DFT results

hydrogen interstitial (H_i) in amorphous Ga2O3, simulation cell of 180 atoms, sample ID 3
functional: HISS
remark: a learned potential made the glass; the activation energy is too high, to judge by measurements
long-range diffusion barrier relative to the most stable site, q = +1: 1.19 eV

H interstitial in amorphous In-Sn-Zn-O (In:Sn:Zn = 1:1:1), simulation cell of 150 atoms, sample ID 1
functional: HSE06 hybrid DFT
remark: a learned potential made the glass; the activation energy is too high, to judge by measurements on In-Ga-Zn oxides
long-range diffusion barrier relative to the most stable site, q = +1: 1.64 eV

H interstitial in amorphous In-Al-Zn-O (In:Al:Zn = 3:1:2), simulation cell of 154 atoms, sample ID 6
functional: r2SCAN meta-GGA
remark: a learned potential made the glass; the activation energy is too high, to judge by measurements on In-Ga-Zn oxides
long-range diffusion barrier relative to the most stable site, q = +1: 1.06 eV

hydrogen interstitial (H_i) in amorphous SnO2, simulation cell of 156 atoms, sample ID 2
functional: HISS
remark: a learned potential made the glass; the activation energy is too high, to judge by measurements on In-Ga-Zn oxides
long-range diffusion barrier relative to the most stable site, q = +1: 1.77 eV

interstitial H in amorphous In-Ga-Sn-Zn oxide (In:Ga:Sn:Zn = 2:1:1:2), 145-atom sample no. 2
functional: HSE06 hybrid DFT
remark: a learned potential made the glass; the activation energy is too high, to judge by measurements on In-Ga-Zn oxides
long-range diffusion barrier relative to the most stable site, q = +1: 1.33 eV

interstitial H in amorphous In2O3 (in cells of 150 atoms), 150-atom sample no. 4
functional: DD-PBE0
remark: a learned potential made the glass; the activation energy is too high, to judge by measurements on In-Ga-Zn oxides
long-range diffusion barrier relative to the most stable site, q = +1: 1.35 eV

H at an interstitial site in amorphous In-W oxide (In:W = 5:1 at. ratio), simulation cell of 165 atoms, sample ID 6
functional: HSE06 hybrid DFT
remark: a learned potential made the glass; the activation energy is too high, to judge by measurements on In-Ga-Zn oxides
long-range diffusion barrier relative to the most stable site, q = +1: 1.59 eV

interstitial H in amorphous In-Sn oxide (In:Sn = 5:1), 155-atom sample no. 2
functional: DD-PBE0
remark: a learned potential made the glass; the activation energy is too high, to judge by measurements on In-Ga-Zn oxides
long-range diffusion barrier relative to the most stable site, q = +1: 1.45 eV